Task: estimate the r2SCAN on HSE06 geometries result for a W–Ga defect pair (W_Hf–Ga_Hf) in ordered Hf0.5Zr0.5O2 (space group Pc) (polar orthorhombic phase, Hf and Zr in alternate (001) planes, charge 0, spin 1/2, about C1 symmetry, nucleus: Zr with 7 O at 2.02 to 2.32 Å, 3.46 Å from the atom with the most spin) (remark: hardly checked against measurements for such a metal; the isotropic part is numerically unsure by about 3 MHz; the isotropic part lacks core polarization; in a test radical the isotropic part was over 25% off the all-electron value).
Answer: isotropic component of the ⁹¹Zr hyperfine tensor -9.94 MHz

Task: estimate the PBEsol on HSE06 geometries result for a F–N defect pair (F_i–N_O) in baddeleyite (ZrO2) (charge -1, spin 1/2, on the O site with 3 Zr at a mean 2.09 Å, about C1 symmetry, nucleus: Zr with 7 O at 2.05 to 2.29 Å, 4.4 Å from the atom with the most spin) (remark: this charge is never the stable one; the isotropic part is numerically unsure by about 3 MHz; the isotropic part lacks core polarization).
Answer: isotropic component of the ⁹¹Zr hyperfine tensor -6.26 MHz

Task: estimate the r2SCAN on HSE06 geometries result for a N–F defect pair (N_O–F_O) in tetragonal ZrSiO4 (space group I41/amd) (charge +1, spin 1/2, about Cs symmetry, nucleus: Zr with 6 O at 2.07 to 2.25 Å, 1 N at 2.22 Å and 1 F at 2.61 Å, 2.22 Å from the atom with the most spin) (remark: the isotropic part is numerically unsure by about 3 MHz; the isotropic part lacks core polarization; in a test radical the isotropic part was over 25% off the all-electron value).
Answer: isotropic component of the ⁹¹Zr hyperfine tensor 15.2 MHz

Task: estimate the r2SCAN on HSE06 geometries result for a Zr–W defect pair (Zr_Hf–W_Hf) in monoclinic HfO2 (charge +1, spin 1/2, about C1 symmetry, nucleus: Zr with 7 O at 2.04 to 2.29 Å, part of the defect, 3.45 Å from the atom with the most spin) (remark: hardly checked against measurements for such a metal; the isotropic part is numerically unsure by about 3 MHz; the isotropic part lacks core polarization; in a test radical the isotropic part was over 25% off the all-electron value).
Answer: isotropic component of the ⁹¹Zr hyperfine tensor -1.42 MHz